HSE06 gives monoclinic CoPtCu4Al [Pm] (remark: doubtful: the cell isn't fully relaxed) a volume of 13 Å³ per atom.
r²SCAN gives the point defect K_Sr (site 2 of 2) in rhombohedral BaSr2Cu [R3m] (1 out of 14) a substitution energy of 0.8 eV.